Within r2SCAN meta-GGA, Mn$_2$FeGeN (#123) is found to have a nearest-neighbour bond length d(Fe–N) of 1.89 Å, a nearest-neighbour bond length d(Mn–N) of 2.01 Å and a nearest-neighbour bond length d(Mn–Ge) of 2.76 Å.